DFT results

| Compound | Space group | Case | Theory | Remark | top zone-centre optical mode [1/cm] |
|---|---|---|---|---|---|
| trigonal HgAlSBr | P3m1 | - | vdW-DF3-opt2 | without LO-TO splitting | 496 |
| monoclinic Ca5NbO6 | C2/m | +1.2% uniaxial strain along [100] | PET-OMat-S (machine-learned potential) | without LO-TO splitting | 428 |
| Ta2SiGe | P2/m | - | PET-OMAD-S (machine-learned potential) | without LO-TO splitting | 382 |
| tetragonal Ti2ZrVGe2 | P-4m2 | -1.5% biaxial strain in the (001) plane | HSEsol | without LO-TO splitting | 363 |